DFT results

r2SCAN+rVV10 predicts that silver(II) fluoride in Pbcn has a highest phonon frequency of 498 cm-1, a highest longitudinal phonon frequency at gamma of 498 cm-1, a mean phonon frequency of 221 cm-1, a Debye temperature of the mean phonon frequency of 423 K, a widest phonon gap of 12 cm-1 and a zero point energy of 41.0 meV/atom.
r²SCAN gives Zr4Ni2N in Fd-3m a highest phonon frequency of 522 cm-1, a mean phonon frequency of 206 cm-1, a Debye temperature of the mean phonon frequency of 395 K, a widest phonon gap of 180 cm-1, a zero point energy of 38.3 meV/atom and an isochoric specific heat at 298 K of 0.318 J/(g K).
r²SCAN gives Cs2Li2SiO4 in P-1 a highest phonon frequency of 976 cm-1, a highest longitudinal phonon frequency at gamma of 976 cm-1, a mean phonon frequency of 363 cm-1, a Debye temperature of the mean phonon frequency of 697 K, a widest phonon gap of 173 cm-1 and a zero point energy of 67.5 meV/atom.
r²SCAN predicts that CaPt3O6 in Cmmm has a highest phonon frequency of 718 cm-1, a highest longitudinal phonon frequency at gamma of 685 cm-1, a mean phonon frequency of 387 cm-1, a Debye temperature of the mean phonon frequency of 743 K, a widest phonon gap of 0 cm-1 and a zero point energy of 72.1 meV/atom.